Simulation summary

[hybrid DFT (HSE06)] Mo3SeS5, sheet (remark: doubtful: it includes the strain energy of another functional's geometry): E_mix (reference: MoSe2 and MoS2 sheets of the same type) = 0.091 meV/atom
[GFN1-xTB (tight binding)] Mo3Se4S2, sheet (remark: doubtful: the cell and its end members may not have kept one structure): E_mix (reference: MoSe2 and MoS2 sheets of the same type) = -13.15 meV/atom